First-principles data

MoWTa2P4 (#38), As_P center (next to 1 Mo, 4 Ta and 1 W), 1 in 12; r²SCAN+D3(BJ) (remark: doubtful: it includes the strain energy of another functional's geometry); energy of substitution: 0.98 eV